crystal & space group & method & formation energy [eV/atom] & measured \\
\hline
hexagonal Mn5Si3 & P63/mcm & PBE0 & -0.13 & formation enthalpy -200.9 kJ/mol (298 K) \\
Ag3PO4 & P-43n & HSE06+D3 & -1.13 & formation enthalpy -990 kJ/mol (cubic, 298 K) \\